Computed values

Task: estimate the r²SCAN (on a learned potential's structures, which DFT didn't relax again where its forces were small, with any size correction from that potential's own relaxations) result for AgTaN2 in I-42d (ion: Cu, by: interstitial, charge: 0, directions: 1).
Answer: E_m(Cu_i) for the lowest-barrier path in a neutral cell 0.954 eV